LiPO₃ (R3m, #160) / PBE+D3(BJ) / density: 1.832 g/cc / average nearest-neighbor distance: 1.563 Å / cell parameter a: 5.615 Å / average P-site bond length (3 nearest neighbors): 1.487 Å; vs experiment: LiPO3 (phase not stated): density 2.461 g/cm³
Sn₂GeC (Pmm2, #25) / PBEsol / density: 6.344 g/cc / average nearest-neighbor distance: 2.233 Å / cell parameter a: 3.297 Å / unit cell dimension b: 4.280 Å / c: 5.974 Å / average C-site bond length (4 nearest neighbors): 2.148 Å
Zr₂PbBaO₆ (Pm, #6) / PBEsol / density: 7.070 g/cc / average nearest-neighbor distance: 2.162 Å / cell parameter a: 4.180 Å / unit cell dimension b: 5.903 Å / c: 5.929 Å / conventional unit cell angle β: 90.46 deg
SnGeSc₂Te₅ (R3m, #160) / rev-vdW-DF2 / density: 5.653 g/cc / average nearest-neighbor distance: 2.883 Å / cell parameter a: 4.129 Å / c: 54.85 Å / average Sc-site bond length (6 nearest neighbors): 2.938 Å
HfSi₇C₈ (P3m1, #156) / PBE / density: 4.361 g/cc / average nearest-neighbor distance: 1.920 Å / cell parameter a: 3.148 Å / c: 20.91 Å / average Hf-site bond length (4 nearest neighbors): 2.117 Å
ordered InSe₀.₅S₀.₅ (Cm, #8) / PBE+D3(BJ) / density: 5.744 g/cc / average nearest-neighbor distance: 2.607 Å / cell parameter a: 8.847 Å / unit cell dimension b: 8.108 Å / c: 11.76 Å / conventional unit cell angle β: 110.9 deg
NiO (Fm3̄m, #225), +0.8% biaxial strain in the (110) plane / PBE (remark: not the ground state) / density: 6.581 g/cc / average nearest-neighbor distance: 2.106 Å / shortest Ni–neighbor distance in the first coordination shell: 2.106 Å / d_max from Ni to its first coordination shell: 2.125 Å; vs experiment: unstrained NiO (Fm-3m): density 6.79 g/cm³ (298 K)
MnSbSe2I (C2/m), spins alternating (001) planes / PBE / density: 5.517 g/cc / average nearest-neighbor distance: 2.696 Å
beta-GaN / PBE / density: 5.893 g/cc / average nearest-neighbor distance: 1.971 Å / cell parameter a: 4.553 Å / average N-site bond length (4 nearest neighbors): 1.971 Å; vs experiment: density 6.095 g/cm³ (zincblende), a = 4.53 Å (zincblende)
Ga₃Ge (C2/m, #12) / PBEsol / density: 6.420 g/cc / average nearest-neighbor distance: 2.668 Å / cell parameter a: 10.56 Å / unit cell dimension b: 10.16 Å / c: 2.749 Å / conventional unit cell angle β: 98.69 deg
WMgSr₂O₆ (P4/mbm, #127) / PBEsol / density: 6.338 g/cc / average nearest-neighbor distance: 2.053 Å / cell parameter a: 5.533 Å / c: 8.206 Å
4H-SiC, started as P63mc / PBEsol / density: 3.216 g/cc / average nearest-neighbor distance: 1.886 Å / cell parameter a: 3.080 Å / c: 10.08 Å / closest interatomic contact involving silicon: 1.884 Å; vs experiment: density 3.2 g/cm³ (4H), a = 3.08 Å (4H, may contain about 1 at% Al, X-ray diffraction)
Hf₂YKO₆ (P4/mmm, #123) / r2SCAN / density: 7.227 g/cc / average nearest-neighbor distance: 2.184 Å / cell parameter a: 4.044 Å / c: 8.164 Å / average Y-site bond length (12 nearest neighbors): 2.721 Å
AlSc₂N₃ (I4̄m2, #119) / PBE / density: 3.319 g/cc / average nearest-neighbor distance: 2.028 Å / cell parameter a: 3.339 Å / c: 14.26 Å / average Sc-site bond length (4 nearest neighbors): 2.099 Å
ordered Al₀.₅In₀.₅ (P6̄m2, #187) / PBEsol / density: 5.518 g/cc / average nearest-neighbor distance: 3.098 Å / cell parameter a: 3.098 Å / c: 5.134 Å / average In-site bond length (12 nearest neighbors): 3.113 Å
Sc₂LuYO₆ (P6̄m2, #187) / PBE / density: 5.535 g/cc / average nearest-neighbor distance: 2.110 Å / cell parameter a: 3.550 Å / c: 24.73 Å / average Lu-site bond length (6 nearest neighbors): 2.271 Å